Within GGA-PBEsol, Nb6CN2 (space group P-3m1) (-2% isotropic strain within the (0001) plane) (remark: doubtful: the average over energy may be far from the value at the Fermi level itself, and can even change the other way) is found to have an average DOS within approximately ±0.2 eV of the Fermi level of 0.416 states/eV per atom. Within PET-MAD-S 1.6 (machine-learned potential), Hf2ZrRuN4 (space group Pmmm) is found to have an atomic volume of 11.3 A^3/atom. Within PBE0@PBE, La2LuAlO6 (space group C2/m) (-3.6% uniaxial strain along [010]) is found to have a theoretical direct gap E_g,dir of 6.763 eV. Within r²SCAN, TiNbN2 (space group P321) is found to have an average DOS within approximately ±0.4 eV of the Fermi level of 0.388 states/eV per atom. Mg2SnGeO6 (space group R3) was studied in GGA-PBE, where its ΔH_f equals -2.07 eV per atom. MnFe2Ni3 (space group C2/m) (-1.5% equibiaxial strain in (100), other strain components zero) was studied in BLYP, where its net spin moment equals 1.47 μ_B/atom. Within optB88-vdW, InB2As3 (space group P-6m2) is found to have an average DOS within approximately ±0.4 eV of the Fermi level of 0.324 states/eV per atom. Within PET-OMat-S (machine-learned potential), Mn3Zn2Ga (space group P4/mmm) is found to have a ΔH_f of -0.04 eV per atom. Within GGA-PBEsol, CoNi3Ge2Si2 (space group Pm) is found to have a min. Co–1NN distance of 2.234 Å and a maximum distance from Co to its first-shell neighbors of 2.853 Å. Within GGA-PBE, SiSn (space group R-3m) (+2% biaxial strain in the (11-20) plane) is found to have an atomic volume of 29.0 A^3/atom. Within DFT-LDA, a nanosheet of Ge2SSe (biaxial strain ε_∥ = +2.4%) is found to have an electron affinity of 3.64 eV. Within GGA-PBE, Al4P2AsSb (space group Cm) is found to have a mean bond length between the Al site and its 4 nearest neighbours of 2.489 Å. Within r²SCAN, Nb3CN2 (space group C2/m) is found to have a min. C–1NN distance of 2.163 Å and a maximum distance from C to its first-shell neighbors of 2.200 Å. paraelectric SbSI (+2.4% axial strain along [010] at fixed cross-section) was studied in rev-vdW-DF2, where its E(ε) − E(0) equals 2.982 meV per atom and its uniaxial stress σ (positive in tension) equals 1.323 GPa. CdHgSeTe (space group Pmm2) (-2% biaxial strain in the (001) plane) was studied in GGA-PBE, where its E(ε) − E(0) equals 3.446 meV per atom and its average in-plane stress (σ_xx + σ_yy)/2 (tensile > 0) equals -0.811 GPa. L10 NiCu (space group P4/mmm) was studied in revPBE (remark: doubtful), where its average DOS within approximately ±0.2 eV of the Fermi level equals 1.253 states/eV per atom.